Calculated properties

[DFT-HSE06] SiO2 on Si0.75Ge0.25(001) with Cl incorporated interstitially at the interface, 1.66×10¹⁴ per cm² (remark: another sort of site lies lower; a nearly equal site gives another shift; this method puts another site lower; energies inside the insulator are largely the cost of charging the slab; a lone dopant may differ; an idealized interface; this method failed its lab check): energy relative to the main interface site (as an interstitial, in the interior of Si0.75Ge0.25) = 1.92 eV, energy relative to the main interface site (as an interstitial, in the interface) = -0.11 eV, energy relative to the main interface site (in place of O, in the interface) = -0.40 eV
[HSE06 with spin–orbit coupling] Al0.25In0.75P/Al0.5In0.5As grown on InP(001): electron barrier from the first layer into the second = -0.103 eV, hole barrier from the first layer into the second = -0.226 eV, theoretical first layer's gap = 1.759 eV, theoretical second layer's gap = 1.429 eV
[r2SCAN+rVV10 with HSE06 band edges] P6/mmm LaZn5(11-21) on Pnma SrCaSi(100) (remark: this method failed a lab check: a barrier's change between two metals on one substrate): electron barrier = 0.37 eV, hole barrier = 0.47 eV
[r2SCAN+rVV10 with HSE06 band edges] BN(0001) [P6_3/mmc]/GaN(0001)A [P6_3mc] interface: valence offset (film less substrate) = 2.20 eV, conduction offset (film less substrate) = 4.51 eV
[r2SCAN+rVV10] TiAlN2(001) [P4/mmm] [rock salt (100)]/GeF2(011) [P2_12_12_1] interface: shortest distance across = 1.73 Å, interface dipole = -0.94 eV
[r2SCAN+rVV10] AlInAs2(100) [P-4m2] [zincblende (110)]/CdSnP2(110) [I-42d] interface: work of separation = 1.77 J/m², shortest distance across = 2.34 Å, interface dipole = 0.04 eV
[r2SCAN+rVV10] WSe2(0001) [P6_3/mmc]/BaTiO3(100) [P4mm] interface: work of separation = 0.54 J/m², shortest distance across = 2.96 Å, interface dipole = -0.32 eV
[a dielectric-dependent hybrid with spin–orbit coupling] BaTiO3/PbTiO3 on SrTiO3(001): hole barrier from the first layer into the second = -0.886 eV, theoretical first layer's gap = 3.203 eV, theoretical second layer's gap = 2.410 eV
[r2SCAN+rVV10] Ag(100) [Fm-3m]/TaRu(101) [P4/mmm] interface: work of separation = 2.83 J/m², shortest distance across = 2.68 Å, contact potential = -0.39 eV
[HSE06 with spin–orbit coupling] In0.625Ga0.375As/AlAs0.375Sb0.625 on InP(001): electron barrier from the first layer into the second = 0.984 eV, hole barrier from the first layer into the second = -0.106 eV, theoretical first layer's gap = 0.536 eV, theoretical second layer's gap = 1.414 eV
[r2SCAN+rVV10] P4/mmm TiAlN2(001) [rock salt (100)] on Amm2 BaTiO3(100) (remark: this method failed a lab check: work of separation): work of separation = 4.13 J/m²
[HSE06 with spin–orbit coupling] GaSb0.1875As0.8125/In0.3125Al0.6875As0.5Sb0.5 grown on InP(001): electron barrier from the first layer into the second = 0.752 eV, hole barrier from the first layer into the second = 0.051 eV, theoretical first layer's gap = 0.590 eV, theoretical second layer's gap = 1.393 eV
[r2SCAN+rVV10] Te(10-10) [P3_121]/KSnAs(10-10) [P6_3mc] interface: work of separation = 0.49 J/m², shortest distance across = 2.68 Å, interface dipole = 1.35 eV
[r2SCAN+rVV10 with HSE06 band edges] GaAs(111)B [F-43m]/InP(111)A [F-43m] interface, lattice match 3 (remark: not checked against measurements): valence offset (film less substrate) = 0.44 eV, conduction offset (film less substrate) = 0.36 eV [expt.: the interface of InP with GaAs: conduction band offset = 0.43 eV (in size)]
[DFT-HSE06] Si_Ga at the Pt(001)/GaAs(001) interface, 1.56×10¹⁴ per cm² (remark: a lone dopant may differ; an idealized interface; the same calculation in r2SCAN failed its lab check on Si and Ge): energy relative to the main interface site (in place of Ga, in the interior of GaAs) = 1.93 eV, energy relative to the main interface site (in place of Ga, in the third atomic layer of GaAs) = 0.84 eV, energy relative to the main interface site (in place of Ga, in the first atomic layer of GaAs) = 0.00 eV
[r2SCAN+rVV10] Cu3Al(021) [Pmmn]/ThGe(100) [Fm-3m] interface: work of separation = 2.40 J/m², shortest distance across = 2.36 Å, contact potential = 1.01 eV
[r2SCAN+rVV10] Pm-3m ZrRu(100) on R-3m KLaO2(10-14): shortest distance across = 2.19 Å, interface dipole = 2.32 eV
[DFT-r2SCAN] Nb3W/a-HfO2 (remark: a learned potential made the glass; this method failed a lab check: effective work function on HfO₂): effective work function = 3.781 eV
[r2SCAN with HSE06 band edges] ErSi/Si(110) metal-semiconductor junction, with segregated Cl (remark: this method failed its lab check; 4f levels left out): electron barrier = 0.47 eV, hole barrier = 0.65 eV
[r2SCAN+rVV10 with HSE06 band edges] C2/m TaSb2(10-1) on Fm-3m ZrO2(111) (remark: this method failed a lab check: a barrier's change between two metals on one substrate): electron barrier = 1.38 eV, hole barrier = 3.62 eV
[r2SCAN+rVV10] Pm-3m TiRu(111) on P-3m1 SrMg2Bi2(0001): shortest distance across = 2.55 Å, interface dipole = 0.92 eV
[r2SCAN+rVV10] W(111) [Pm-3n]/SnS2(0001) [P-3m1] interface (remark: this method failed a lab check: work of separation): work of separation = 3.97 J/m²
[DFT-r2SCAN] TiSi/Si(001) metal-semiconductor junction, with segregated Ir: interface energy = 1.10 J/m²
[r2SCAN+rVV10] TiC(100) [Fm-3m]/BaCeO3(010) [Pnma] interface (remark: this method failed a lab check: work of separation): work of separation = 1.68 J/m²